First-principles data

Formula & Symmetry & Method & Result \\
\hline
In1 O6 Rh1 Sr3 & R-3c & r²SCAN shifted to the HSE06 gap & refractive index for 589 nm light polarised normal to the c axis 2.08; refractive index for 589 nm light polarised parallel to the c-axis 2.23 \\
SrSeF$_6$ & R$\bar{3}$m & r²SCAN shifted to the HSE06 gap & refractive index for 589 nm light polarised normal to the c axis 1.74; refractive index for 589 nm light polarised parallel to the c-axis 1.79 \\
InTmSrBr$_6$ & P$\bar{3}$1c & r²SCAN+rVV10 shifted to the HSE06 gap & refractive index for 589 nm light polarised normal to the c axis 1.96; refractive index for 589 nm light polarised parallel to the c-axis 1.94 \\
SrScP$_2$O$_8$ & C2/m & r²SCAN shifted to the HSE06 gap & refractive index for 589 nm light polarised parallel to the b-axis 1.70; refractive index at 589 nm at 24° to the c axis 1.70; index of refraction at 30° to the a-axis for a wavelength of 589 nm 2.53 \\
LuRbP$_2$S$_6$ & P$\bar{1}$ & r²SCAN shifted to the HSE06 gap & index of refraction at 50° to the a-axis for a wavelength of 589 nm 2.21; index of refraction at 43° to the a-axis for a wavelength of 589 nm 2.29; refractive index at 589 nm at 40° to the c axis 2.45 \\
CuTlRbBr$_4$ & P$\bar{1}$ & r²SCAN+rVV10 shifted to the HSE06 gap & refractive index at 589 nm at 48° to the c axis 1.81; refractive index for 589 nm light polarised at an angle of 30° to the b-axis 2.12; refractive index n for 589 nm light polarised nearly normal to the b–c plane 3.47 \\
Cu4MnSi2S7 & C2 & r²SCAN shifted to the HSE06 gap & index of refraction at 24° to the a-axis for a wavelength of 589 nm 2.71; refractive index for 589 nm light polarised parallel to the b-axis 2.72; refractive index at 589 nm at 34° to the c axis 2.76 \\
PaCsGeO$_5$ & C2/c & r²SCAN shifted to the HSE06 gap + SOC & index of refraction at 13° to the a-axis for a wavelength of 589 nm 1.82; refractive index for 589 nm light polarised parallel to the b-axis 1.86; refractive index at 589 nm at 13° to the c axis 1.87 \\
GaBeKAs$_2$ & C2/m & r²SCAN shifted to the HSE06 gap & refractive index at 589 nm at 9° to the c axis 3.00; refractive index for 589 nm light polarised parallel to the b-axis 3.07; refractive index n for 589 nm light polarised nearly normal to the b–c plane 3.42 \\
NpNi$_2$K$_2$S$_4$ & C2/m & r²SCAN shifted to the HSE06 gap & refractive index approximately perpendicular to (001) at a wavelength of 589 nm 2.37; refractive index for 589 nm light polarised at an angle of 12° to the b-axis 3.72; index of refraction at 11° to the a-axis for a wavelength of 589 nm 5.03 \\
Ti$_2$CeNaO$_6$ & Pmn2$_1$ & r²SCAN+U shifted to the HSE06 gap & RI at 589 nm (along a) 2.56; refractive index for 589 nm light polarised parallel to the b-axis 2.54; refractive index for 589 nm light polarised parallel to the c-axis 2.49 \\
PdMn$_2$KBr$_8$ & P$\bar{1}$ & r²SCAN+U+rVV10 shifted to the HSE06 gap & refractive index at 589 nm at 52° to the c axis 2.12; refractive index at 589 nm at 41° to the c axis 2.00; refractive index for 589 nm light polarised at an angle of 31° to the b-axis 2.47 \\